Computed values

the gas-phase oxidative addition Ru(dmbd)(CO)2 + NH3 → RuH(dmbd)(NH2)(CO)2, dmbd: 2,3-dimethylbutadiene
functional: ωB97X-V
remark: a species has a lower, rearranged form
Hirshfeld charge of the ruthenium atom in the product: 0.28 e

the gas-phase reaction RuO4 + Si(OH)2(OSiH3)2 → RuO3(OSi(OH)(OSiH3)2)(OH), second reactant: a molecular model of a geminal silanol; surface modeled: silica
functional: ωB97X-D3(BJ)
remark: a species has a lower, rearranged form
Hirshfeld charge of the ruthenium atom in the product: 1.07 e

the gas-phase reaction Ru(C2H5)Cp(CO) + Si(NH2)4 → RuH(NHSi(NH2)3)(C2H5)Cp(CO), second reactant: a molecular model of an amino group; surface modeled: silicon nitride
functional: ωB97X-D3(BJ)
remark: a species has a lower, rearranged form
Hirshfeld charge of the ruthenium atom in the product: 0.43 e

gas-phase oxidative addition Ru(CH3)Cp(CO) + HI → RuH(CH3)CpI(CO)
functional: ωB97X-D3(BJ)
Hirshfeld charge of the ruthenium atom in the product: 0.34 e

the gas-phase oxidative addition Ru(C2H5)Cp(CO) + H2O → RuH(C2H5)Cp(OH)(CO)
functional: ωB97X-D3(BJ)
remark: a species has a lower, rearranged form
Hirshfeld charge of the ruthenium atom in the product: 0.42 e

gas-phase reaction Ru(chd)(CO)2 + Si(OH)2(OSiH3)2 → RuH(OSi(OH)(OSiH3)2)(chd)(CO)2, second reactant: a molecular model of a geminal silanol; surface modeled: silica; chd: 1,3-cyclohexadiene
functional: ωB97X-V
remark: the new group bends back onto the metal, which a surface may not allow
Hirshfeld charge of the ruthenium atom in the product: 0.33 e

formation of RuHI(CO)3 from Ru(CO)3 and HI by gas-phase oxidative addition
functional: ωB97X-D3(BJ)
Hirshfeld charge of the ruthenium atom in the product: 0.23 e

formation of RuH(SiHCl2)(CO)3 from Ru(CO)3 and SiH2Cl2 by gas-phase oxidative addition
functional: ωB97X-D3(BJ)
Hirshfeld charge of the ruthenium atom in the product: 0.18 e

the gas-phase oxidative addition Ru(CO)3 + HCl → RuHCl(CO)3
functional: ωB97X-D3(BJ)
Hirshfeld charge of the ruthenium atom in the product: 0.27 e

gas-phase reaction Ru(C2H5)Cp(CO)2 + cyclo[OSiH2OSiH2OSiH2OSiH2] → Ru(OSiH2OSiH2OSiH2OSiH2CH2CH3)Cp(CO)2, second reactant: a molecular model of a siloxane ring of four Si; surface modeled: silica
functional: ωB97X-D3(BJ)
Hirshfeld charge of the ruthenium atom in the product: 0.40 e
partial charge on the reaction-site silicon of the product (Hirshfeld): 0.39 e